DFT results

| Compound | Symmetry | System | Theory | Remark | Result |
|---|---|---|---|---|---|
| an isolated pair of neutral F and Sr atoms | - | lowest electronic state found, relative to the separate atoms | scalar-relativistic ωB97M-V | not checked against measurements | two-body interaction energy at 1.6 Å separation -1.920 eV; two-body interaction energy at 1.8 Å separation -4.574 eV |
| reaction GeH(OH)(g) + e⁻ → Ge(OH)⁺(g) + H(g) + 2e⁻ | - | - | CCSD(T)//ωB97X-D3(BJ) | not checked against measurements | thermochemical onset at 0 K 9.76 eV |
| low-density a-InGaZnO₄ model with ρ = 4.75 g·cm⁻³ | - | Ga atom (neighbours O at 1.81, 1.85, 1.89 and 1.91 Å; nearest metal In at 2.83 Å; 3.72 Å from the defect) at an O vacancy (charge +1; the missing O was bonded to 2 In and 1 Ga; nearest metals In at 1.8 Å, Ga at 2.0 Å, Zn at 3.0 Å, In at 3.1 Å and Ga at 3.4 Å) | LAK on r2SCAN geometries | a learned potential made the glass; this form is never the stable one in HSE06 | local s spin magnetization inside the PAW sphere -0.002 electrons; p component of the local spin magnetization in the PAW sphere -0.003 electrons; atomic d spin population ρd within the PAW radius 0.000 electrons |
| bare Mo(110) slab | - | reaction [C4H4N]* + MoCl5 → Cl* + [C4H4N]MoCl4* at a full inhibitor layer of pyrrole (bound by pyrrole → C4H4N* + ½ H2; 4.6 per nm²), cell footprint 1.54 nm² | rev-vdW-DF2//r2SCAN+rVV10 | not checked against measurements; an unconfirmed saddle | saddle-point energy relative to the isolated reactants -0.38 eV |
| aqueous half-reaction [RuF(OH)3(H2O)2] + H⁺ + e⁻ ⇌ [RuF(OH)2(H2O)3] | - | - | r2SCAN-D4/SMD//B3LYP-D4 with no outer waters | the same calculation in ωB97M-V/SMD missed its lab check; the method's mean absolute error on like measurements is 0.26 V | E°_red (vs. SHE) -0.02 V |
| surface reaction CH₃CH(ads) + O(ads) → CH₂CH(ads) + OH(ads) on W(110) | - | - | RPBE//rev-vdW-DF2 | - | E_act vs. separately adsorbed reactants 1.44 eV |
| CHOH* on the Si-terminated RhSi(011) surface (MnP structure type, axes b < a < c) | - | - | optB88-vdW//rev-vdW-DF2 | the same calculation in rev-vdW-DF2 missed its lab check | reaction energy to form it from the gases CH₄, H₂O and H₂ 1.51 eV |
| wurtzite ZnO (11-20) slab model (space group P63mc, 10 cation layers, no substrate) | - | biaxial strain ε = +2%, bare surfaces | r2SCAN+rVV10 | not checked against measurements | average cation Bader charge in cation layer 1 from the surface (averaged over both surfaces) 1.22 e; average cation Bader charge in cation layer 2 from the surface (averaged over both surfaces) 1.27 e; average cation Bader charge in cation layer 3 from the surface (averaged over both surfaces) 1.26 e; average cation Bader charge in cation layer 4 from the surface (averaged over both surfaces) 1.26 e; average cation Bader charge in cation layer 5 from the surface (averaged over both surfaces) 1.26 e |
| F-for-O substitution in the TiN(001)/a-SiO₂/TiN(001) stack (excess O: 1.7 nm⁻²) | - | in a-SiO₂, 9.0 Å from the outermost atomic plane of the electrode at interface 1, coordinated by 2 Si, 8.6×10¹³ cm⁻² | HSE06 | one site in one model; the defect moves or rebonds away from this site | defect charge q for the Fermi level at that of the electrode 0.00 e; ΔN_Bader of the electrode due to the defect (positive for electrons gained) 0.00; nearest-neighbor distance of the F atom, to Si 1.57 Å; net Bader charge of the F atom -0.88 e |
| polar Pca2₁ phase of HfO₂ with 3.12 cat.% Ba and compensating vacancies on 1.56% of O sites | - | biaxially strained (+1%) (001) film, single Hf₃₁BaO₆₃ SQS, coherent polarization reversal by exchange of the polar and nonpolar spacer layers | r2SCAN | not checked against measurements | polarisation switching barrier 29.9 meV per formula unit; energy of the switched state relative to the initial state, with the dopant sites unchanged 21.8 meV per formula unit; c-axis spontaneous polarization, half the polarization change on switching 43.4 μC cm⁻² |
| gaseous Si(NHSiMe3)⁻ | - | triplet, anion of: (trimethylsilylamido)silicon | B2GP-PLYP-D3(BJ)//ωB97X-D3(BJ) | the singlet is spin-contaminated, so the true gap may differ much; a ground state's spin is unsure | ΔE(triplet → singlet) excluding zero-point energy 0.13 eV |
| P-4m2 phase of Si₃Ge in which aluminum substitutes for 12.5% of the germanium atoms (1.5×10²¹ dopants per cm³) | - | ordered alloy, periodically repeated neutral dopants, lattice constants fixed at the undoped r2SCAN values, no SOC | TASK on r2SCAN geometries | not checked against measurements | energy of the conduction valley at 0.33 of the way from Γ to Z relative to the band edge (undoped host) 0.254 eV; change on doping in the energy of the conduction valley at 0.33 of the way from Γ to Z relative to the band edge -0.051 eV |
| Mg at the coincidence interface of Cu(111) with cubic (3C) SiC(111) terminated by Si | - | one impurity atom per 0.72 nm², near-coincidence match of 13:9 surface cells, in-plane rotation 13.9°, misfit accommodated by straining SiC -1.4% and -1.4% | PBEsol | the same calculation in r2SCAN missed its lab check; an idealized interface, with no sites tried inside the SiC; the conductor would break within itself first | free-surface minus interface segregation energy per solute atom (Rice-Wang, negative = embrittling), with the solute on the Cu fracture surface -0.41 eV |
| isolated slab of 8 cation layers cleaved from bulk Fm-3m fluorite CeO₂ parallel to (100) | - | pristine surface | one-shot HSE06 on r2SCAN+rVV10 orbitals and geometries | not checked against measurements; one-shot gaps come out too wide in this compound; the k-mesh can miss a band edge | electron affinity E_vac − EC (avg. of both sides) 3.65 eV; theoretical energy gap (counting any surface states) 4.14 eV |
| sapphire (Al₂O₃) | - | W on the Al site (WAl), charge state +3, free-carrier scattering neglected, defect concentration 1 × 10²⁰ cm⁻³, T = 300 K, RTA | r2SCAN + T-matrix and Boltzmann transport | this method missed its lab check on dopants that give free carriers; the defect's scattering is probably a little low | vibrational frequency below which modes carry 50% of the phonon heat flux 5.2 THz; MFP below which phonons contribute 50% of the lattice thermal conductivity 28 nm |
| interstitial O in the stack Mo(110)/amorphous Al₂O₃/Mo(110), with 6.2 additional O/nm² | - | electrode side of interface 1, 3.3 Å from the interface, 8.9×10¹³ /cm² | LAK | one site in one model | net Bader charge of the O atom -1.32 e |
| anatase TiO₂ | I4₁/amd, no. 141 | Fe on the Ti site (FeTi), charge +2, spin 2, about Cs symmetry, nucleus: O with 3 Ti at 1.91 to 2.00 Å, 4.28 Å from the atom with the most spin, mean of 2 alike | HSE06 | a lower, rearranged state exists | a_iso(¹⁷O) -1.66 MHz; uniaxial hyperfine constant b of the oxygen-17 nucleus (A∥ = a + 2b) -1.33 MHz; ¹⁷O quadrupole coupling constant -1.15 MHz; electric field gradient asymmetry parameter 0.83; ∫(ρ↑ − ρ↓) dV over the atom's Voronoi cell 0.027 electrons; integrated s spin density inside the atomic PAW sphere 0.001 electrons |
| gas-phase reaction Al(CH₃)₂Cl + HCOOH → Al(HCOO)(CH₃)₂ + HCl | - | - | ωB97M-V//ωB97X-D3(BJ) | - | Eckart tunnelling factor κ at 100 °C for the highest TS 1; Eckart tunnelling factor κ at 200 °C for the highest TS 1; Eckart tunnelling factor κ at 300 °C for the highest TS 1; Eckart tunnelling factor κ at 400 °C for the highest TS 1 |
| amorphous In-Zn oxide (In:Zn = 2:1) | - | O atom (bonded to 3 In and 1 Zn; 2.85 Å from the defect) at an O vacancy holding one H (charge +1; as H on metal; the missing O was bonded to 3 In; nearest metals In at 1.8 Å, In at 2.1 Å, In at 3.5 Å, In at 3.6 Å and In at 3.6 Å) | r2SCAN | such values missed their lab check; a learned potential made the glass; includes a lasting rearrangement of the glass | NQCC C_Q for ¹⁷O -2.74 MHz; quadrupolar asymmetry parameter ηQ 0.25 |
| pair of neutral I and Au atoms in vacuum | - | lowest electronic state obtained, classical binary collision, repulsive part of the potential only, iodine on gold at rest, incident energy in the lab frame | scalar-relativistic r2SCAN | not checked against measurements | elastic stopping cross section at 164 eV 453 eV Å²; elastic stopping cross section at 493 eV 913 eV Å²; elastic stopping cross section at 1644 eV 1780 eV Å²; elastic stopping cross section at 4933 eV 3000 eV Å² |
| O-doped layered hexagonal Al₀.₆₇Sc₀.₃₃N, held flat, with O on 12.5% of anion sites and 4.17% of cation sites vacant for compensation | - | relaxed lattice parameters and positions (zero stress), one Al₃₀Sc₁₆N₄₂O₆ SQS, no configurational averaging | r2SCAN+rVV10 | the same calculation in HSE06 missed its lab check | theoretical energy gap (counting any defect levels) 2.26 eV |
| the reaction AlH(CH3)2Cl* + Ti(CH3)Cl2* → Al(CH3)2Cl* + TiH(CH3)Cl2* on Al-terminated γ-TiAl(110) | - | - | RPBE//rev-vdW-DF2 | this method puts whole depositions too far uphill; a bond is so stretched that an adsorbate may be little more than its pieces; may include the slab's own magnetism | ΔE_rxn (species adsorbed separately) -0.55 eV |
| a-InGaZnO (In:Ga:Zn = 4:2:3) | - | In atom (with a share of the trapped electrons; neighbours O at 2.11, 2.11 and 2.23 Å; nearest metal In at 2.80 Å; 2.76 Å from the defect) at interstitial H (charge -1; as a hydroxyl; nearest metals In at 2.6 Å, In at 2.7 Å, In at 2.8 Å, In at 2.8 Å and Zn at 3.1 Å) | HSE06 on r2SCAN geometries | such values missed their lab check, which had only other elements; a learned potential made the glass; it may ionize in a larger cell; metals trap two of the electrons, and in HSE06 such forms are almost never as stable as charge +1; includes a lasting rearrangement of the glass | ¹¹⁵In quadrupolar coupling constant C_Q -351 MHz; quadrupolar asymmetry parameter ηQ 0.61 |
| amorphous InZnO_x (In/Zn = 5/1) | - | O atom (bonded to 4 In at 2.12 to 2.22 Å), defect-free quenched configuration #1 | HSE06 on r2SCAN geometries | such values missed their lab check; a learned potential made the glass | NQCC C_Q for ¹⁷O 0.77 MHz |